DFT results

crystal; symmetry; system; method; remark; result
rhombohedral Sc₃Ag₃VS₈; No. 166; -; PET-OMat-S (machine-learned potential); without LO-TO splitting; ω_max(Γ) 309 1/cm
cubic Fe₂CrMn; No. 225; -; WC; doubtful; "density of states N(E) averaged over approximately EF ± 0.2 eV 1.050 states/eV per atom; mean Fermi speed 2.277 10⁵ m/s; spin polarization P close to the Fermi level 29.21 %; maximum site-projected spin moment 2.363 μB"
orthorhombic SrNiO₂; No. 63; keeping the SrZnO₂ lattice; DFT (r2SCAN); -; "avg. NN distance rNN 2.094 Å; average Ni-site bond length (4 nearest neighbors) 1.955 Å"
Cd2PbSiBi4; I-42m; -; GAM; -; density of states N(E) averaged over approximately EF ± 0.2 eV 0.354 states/eV per atom